Simulation summary

At the HSEsol level, the (110) surface of Nb4VC5 in C2/m (11.8 Å film) shows a calculated band gap of 0.00 eV.
At the optPBE-vdW level, RuCoNi2 in R-3m shows a net magnetic moment of 0.60 μB/atom.
At the r2SCAN level, a neutral Si-on-Ni antisite in IrNiSi in P4/nmm (24-atom host supercell) shows a density of states within about 0.4 eV of the Fermi level of 0.573 states/eV per atom.
At the v2-sregTM level, SrAu2Ga2Sn in P-3m1 shows a calculated band gap of 0.00 eV.
At the r2SCAN level, Te replacing Si in FeSi-type RuSi (substitution level 1/16) shows a substitution energy of 3.34 eV.
At the r2SCAN+SOC level, Ag2In2Sn in P4/mbm (remark: doubtful) shows a density of states within about 0.2 eV of the Fermi level of 0.437 states/eV per atom.
At the MACE-MPA-0 (machine-learned potential) level, Sn replacing Al (12-fold site) in G-phase Ti6Ni7Al16 (substitution level 1/16) shows a substitution energy of 1.31 eV.
According to HSE06, the (101) facet of Ag3Cu2 in P4/mmm (thickness t = 11.1 Å) (remark: doubtful: it includes the strain energy of another functional's geometry) has a surface energy of 1.07 J/m2.
According to mBEEF, BSi2P in I-42d has a formation energy of -0.19 eV/atom.
At the r2SCAN level, the (100) facet of KLiS in P4/nmm (thickness t = 17.1 Å) shows an ionization energy of 4.26 eV.
At the r2SCAN level, ZrTaSn2S8 in P2/m shows a density of states within about 0.4 eV of the Fermi level of 0.234 states/eV per atom.
According to HSE06, Fe4Co4Si3Ge in Pm has a net magnetic moment of 1.39 μB/atom.
According to rev-vdW-DF2, the (001) facet of Ba2CuO4 in I4/mmm (thickness t = 6.4 Å) has a work function of 3.40 eV.
According to HSE06, Cd replacing Zn in Mg6IrZn in I4/mmm (substitution level 1/9) has a density of states within about 0.4 eV of the Fermi level of 0.256 states/eV per atom.
According to HSE06, ZrNb2Si2C5 in P3m1 has a density of states within about 0.4 eV of the Fermi level of 0.226 states/eV per atom.
According to BEEF-vdW, a neutral missing Al atom in Y3Al2 in P4/mbm (30-atom simulation cell, Y-rich chemical potentials) (remark: doubtful: it includes the strain energy of another functional's geometry) has a formation energy of 0.91 eV.
At the r2SCAN level, MgY4Ga3 in P4/mmm shows a lattice constant a of 5.101 Å and a lattice constant c of 7.236 Å.
According to r2SCAN+D3(BJ)-ATM, Hf2Zr2N3 in C2/m has a density of states within about 0.2 eV of the Fermi level of 0.358 states/eV per atom.
According to PBEsol+DMFT, the (101) facet of ZrCo2Ni4 in I4/mmm (thickness t = 7.3 Å) has a calculated band gap of 0.00 eV.
According to HSE06, Bi replacing Se in a sheet of NbWS3Se (substitution level 1/6) (remark: doubtful) has a work function of 6.01 eV.
At the r2SCAN level, the (110) surface of RuCoGaGe in F-43m (4.2 Å film) shows a density of states within about 0.2 eV of the Fermi level of 0.614 states/eV per atom, a spin polarisation near the Fermi level of -41.69 % and a largest spin moment on one atom of 1.427 μB.
According to PBEsol, the (100) facet of SrMgZnGe2 in I-4m2 (thickness t = 10.9 Å) has a work function of 3.59 eV.
At the PBEsol+DMFT level, the (001) facet of CaCuO2 in Cmcm (thickness t = 5.7 Å) shows a largest lasting moment of a d shell in the paramagnet of 0.860 μB and a largest instantaneous moment of a d shell of 0.951 μB.
At the PET-OMAD-S (machine-learned potential) level, a neutral In interstitial in Sr2Pd3InSn4 in P-4m2 (supercell size: 30 atoms, reference: pure elements) shows a formation energy of 0.77 eV.